Calculated properties

SnGe3Se8 [C2], neutral Ge vacancy (site 2 of 2), 36-atom cell; HSE06 hybrid DFT; mean radial shift ⟨Δr⟩ of the defect's first neighbours (negative if inward): -0.416 angstrom; displacement d_max of the most displaced host atom: 2.297 angstrom
CaZnIn [P31m], neutral In vacancy (next to 6 Ca and 3 Zn), 27-atom cell; r2SCAN meta-GGA; mean radial shift ⟨Δr⟩ of the defect's first neighbours (negative if inward): -0.029 angstrom; displacement d_max of the most displaced host atom: 0.269 angstrom